{"compound": "cubic Nb", "space_group": "Im-3m, No. 229", "system": "Au_Nb at the unstable stacking fault along the 1/2[1-11] slip path on (110)", "method": "r²SCAN", "Bader charge of Au at the site nearest the fault plane [e]": -1.60, "nearest-neighbor distance of Au on the site nearest the fault plane [angstrom]": 2.816, "QTAIM charge of Au at a site remote from the fault [e]": -1.64, "distance between Au and its closest neighboring atom, far from the fault [angstrom]": 2.901, "defect relaxation volume away from the fault, in the bulk-like region [Å^3]": -2.0}
{"compound": "Si3H8/NbSi2(10-12) (Si-terminated)", "method": "detailed balance with unit sticking on r2SCAN+rVV10//rev-vdW-DF2", "remark": "the same calculation in rev-vdW-DF2 missed its lab check on binding energies; some starts fell apart, so it may be short-lived", "common logarithm of the desorption rate coefficient k_des in s⁻¹ at 200 °C": 1.9, "common logarithm of the desorption rate coefficient k_des in s⁻¹ at 300 °C": 4.9, "common logarithm of the desorption rate coefficient k_des in s⁻¹ at 400 °C": 7.0}
{"compound": "H diffusion from a deeper to a shallower site at Al/Rh-terminated RhAl(110)", "system": "hydrogen overlayer of 10.6 atoms/nm² (8 per cell), most loosely bound atom migrating from its most stable interstitial site in the top 2.15 Å to its most stable adsorption site, others left adsorbed", "method": "RPBE on rescaled rev-vdW-DF2 geometries", "remark": "not checked against measurements", "overall activation barrier Ea (not ZPE-corrected) [eV]": 0.04}
{"compound": "initially bare Si(100), with buckled dimers (p(2×2)), after adsorbing 3.4 HBr per nm²", "system": "removal of one surface atom as SiBr4(g), 1.18 nm² cell", "method": "HSE06//r2SCAN+rVV10", "remark": "not checked against measurements; an upper bound", "energy of removal at the most favourable site found, using surface ligands where any are needed [eV]": 6.64}